When perovskite BaTiO3 with 2 K for Ba and 1 O vacancy in 8 formula units (lowest arrangement found, stress-free, space group Cm, pseudocubic axes a ≤ b ≤ c) is calculated with r²SCAN+rVV10 (remark: not checked against measurements; the cell is polar, so this may be a frozen ferroelectric's response; includes local shifts around the defects), the polarization P from ionic displacements and formal charges is 22.4 μC/cm2.
When perovskite SrZrO$_{3}$ with 2 La substituting for Sr and 1 Sr vacancy per 8 formula units (lowest-energy ordering sampled, stress-free Pm structure, pseudocubic axes labeled so that a ≤ b ≤ c) is calculated with DFT-PBEsol (remark: not checked against measurements; the cell is polar, so this may be a frozen ferroelectric's response; includes local shifts around the defects), the polarization P from ionic displacements and formal charges is 4.4 μC/cm2.